{"compound": "CH3I on Mo(111)", "method": "detailed balance with unit sticking on RPBE//rev-vdW-DF2", "remark": "the same calculation in rev-vdW-DF2 missed its lab check on binding energies", "log10 of the desorption rate constant in s⁻¹ (200 °C)": 10.8, "log10 of the desorption rate constant in s⁻¹ (300 °C)": 11.5, "log10 of the desorption rate constant in s⁻¹ (400 °C)": 11.9}